Simulation summary

* HfO2 (polar orthorhombic Pca2₁) doped with La on 6.25% of the cation sublattice and charge-balanced by vacancies on 1.56% of O sites, stress-free, one quasi-random Hf30La2O63 cell, uniform polarization reversal with the polar and spacer layers swapping roles: DFT-LDA (remark: not checked against measurements) energy difference between the reversed and initial states at fixed dopant positions 30.4 meV per formula unit, spontaneous polarization P_s (half the switched charge along c) 49.7 μC/cm²
* hexagonal lanthana in P-3m1, substitutional Zn on the La site (Zn_La), net spin 2 μB at charge +1 and 1 μB at charge 0: HISS (remark: the same atoms are lower as another defect; such values missed their lab check) lattice relaxation energy in charge state +1, starting from the relaxed structure of charge state 0 1.12 eV, S_HR in charge state +1, from the geometry of charge state 0 41, ħω_eff, charge state q = +1, along the +1/0 configuration coordinate 23 meV, lattice relaxation energy in charge state 0, starting from the relaxed structure of charge state +1 1.23 eV, S_HR in charge state 0, from the geometry of charge state +1 42, ħω_eff, charge state q = 0, along the +1/0 configuration coordinate 25 meV
* alpha-silicon nitride, substitutional Ca on the Si site (Ca_Si), on the 6c site with 4 N neighbours at a mean 1.74 Å: r²SCAN (remark: this charge state isn't settled) Bader charge on Ca for defect charge state q = +4 1.59 e, Bader charge on Ca for defect charge state q = +2 1.54 e, Bader charge on Ca for defect charge state q = -2 1.50 e
* bare W(110) surface, reaction Ru(tmm)(CO)3 → C7H5O3Ru* + H* (by C-H scission; Ru(tmm)(CO)3 = tricarbonyl(trimethylenemethane)ruthenium) at a full inhibitor layer of butylphosphonic acid (bound by BuPO3H2 → PC4H10O3* + ½ H2; 5.4 per nm²), less one molecule per cell,, 1.48 nm² cell: r2SCAN+rVV10 (remark: not checked against measurements; an unconfirmed saddle; the reference layer relaxed to a lower form) E_TS relative to the separated reactants 1.42 eV, barrier height measured from the adsorbed state 1.89 eV, transition-state energy difference between the inhibited and uninhibited surfaces (inhibited − uninhibited, each at its best site) 7.20 eV
* zincblende Al0.75Sc0.25N with 2.08% B cation substitution, stress-free, one quasi-random Al35Sc12BN48 cell: GGA-PBEsol (remark: not checked against measurements) a-axis lattice constant 4.478 angstrom
* Ge at the Σ5 (210)[001] symmetric tilt grain boundary in fcc Cu, one solute atom per 0.86 nm²: r²SCAN (remark: not checked against measurements) segregation energy to the free surface, referenced to a substitutional solute in bulk Cu, most favourable site on either fracture surface (negative favours segregation) -1.00 eV
* interstitial H near the interface of orthorhombic Hf0.5Zr0.5O2(100) on amorphous SiO2, 4.1 Å into the orthorhombic Hf0.5Zr0.5O2 from interface 1, bonded to 1 O at charge +1, bonded to 1 Hf + 1 Zr at charge -1, Fermi level at the VBM of orthorhombic Hf0.5Zr0.5O2, against H2 molecules: HISS (remark: one site in one model; the H stays a proton, with its electrons on the stack's own atoms; not checked against measurements) ΔE_f, charge state 0 2.59 eV
* amorphous In-Ga-Zn oxide (In:Ga:Zn = 3:1:1), In atom (bonded to 5 O; 3.98 Å from the defect) at interstitial H (charge -1; as a hydroxyl; nearest metals In at 2.4 Å, In at 2.5 Å, In at 2.9 Å, Ga at 2.9 Å and Ga at 3.3 Å): r²SCAN (remark: such values missed their lab check, which had only other elements; a learned potential made the glass; metals trap two of the electrons, and in HSE06 such forms are almost never as stable as charge +1) C_Q(¹¹⁵In) -77 MHz, asymmetry η_Q of the quadrupole coupling tensor 0.39